Simulation summary

Task: estimate the DFT-HSE06 result for C6H17NO2P2 [P-1].
Answer: theoretical E_gap 6.19 eV